First-principles data

## R-3m RbHoSe2(10-14) on P21/c ZrO2(110)
r²SCAN+rVV10 with HSE06 band edges results
remark: 4f levels left out
valence band discontinuity ΔE_v (positive if higher in the film): 2.24 eV
conduction band discontinuity ΔE_c (positive if higher in the film): -0.394 eV

## BaTe (100) [Fm-3m]/SrCaSn (100) [Pnma] stack
r²SCAN+rVV10 with HSE06 band edges results
valence band discontinuity ΔE_v (positive if higher in the film): -1.84 eV
conduction band discontinuity ΔE_c (positive if higher in the film): -0.411 eV

## AlN (11-20) [P63mc]/Ga2AsP (100) [P-4m2] [zincblende (110)] stack
r²SCAN+rVV10 with HSE06 band edges results
valence band discontinuity ΔE_v (positive if higher in the film): -2.31 eV
conduction band discontinuity ΔE_c (positive if higher in the film): 1.58 eV

## CdCl2 (0001) [R-3m]/K2S3 (100) [Cmc21] stack
r²SCAN+rVV10 with HSE06 band edges results
valence band discontinuity ΔE_v (positive if higher in the film): -3.29 eV
conduction band discontinuity ΔE_c (positive if higher in the film): -0.796 eV

## P4/nmm LaOCl(001) on Fd-3m ZnAl2O4(100)
r²SCAN+rVV10 with HSE06 band edges results
valence band discontinuity ΔE_v (positive if higher in the film): 0.637 eV
conduction band discontinuity ΔE_c (positive if higher in the film): 0.200 eV

## AlN (10-10) [P63mc]/BeO (10-10) [P63mc] stack
r²SCAN+rVV10 with HSE06 band edges results
valence band discontinuity ΔE_v (positive if higher in the film): 1.82 eV
conduction band discontinuity ΔE_c (positive if higher in the film): -2.14 eV

## Li2S (111) [Fm-3m]/AgInS2 (101) [I-42d] stack, lattice match 2
r²SCAN+rVV10 with HSE06 band edges results
valence band discontinuity ΔE_v (positive if higher in the film): -0.710 eV
conduction band discontinuity ΔE_c (positive if higher in the film): 2.16 eV

## BaO (100) [Fm-3m]/SnO2 (100) [P42/mnm] stack
r²SCAN+rVV10 with HSE06 band edges results
valence band discontinuity ΔE_v (positive if higher in the film): 2.75 eV
conduction band discontinuity ΔE_c (positive if higher in the film): 3.12 eV

## Ge (110) [Fd-3m]/CdTe (110) [F-43m] stack
r²SCAN+rVV10 with HSE06 band edges results
valence band discontinuity ΔE_v (positive if higher in the film): 1.19 eV
conduction band discontinuity ΔE_c (positive if higher in the film): 0.566 eV
measured: the interface of Ge with CdTe: valence band offset 0.85 eV (in size), conduction band offset 0.08 eV (Ge's edge is the higher, amorphous Ge on cleaved CdTe, photoemission)

## P-3m1 MgCl2(0001) on I-42d CuGaS2(101)
r²SCAN+rVV10 with HSE06 band edges results
valence band discontinuity ΔE_v (positive if higher in the film): -3.12 eV
conduction band discontinuity ΔE_c (positive if higher in the film): 1.70 eV

## Cmc21 Si2N2O(110) on Pcca BiGaO3(100)
r²SCAN+rVV10 with HSE06 band edges results
valence band discontinuity ΔE_v (positive if higher in the film): -0.503 eV
conduction band discontinuity ΔE_c (positive if higher in the film): 3.21 eV

## R-3c GaF3(10-11) on R-3c Ga2O3(10-11), fit 3
r²SCAN+rVV10 with HSE06 band edges results
valence band discontinuity ΔE_v (positive if higher in the film): -2.73 eV
conduction band discontinuity ΔE_c (positive if higher in the film): 0.396 eV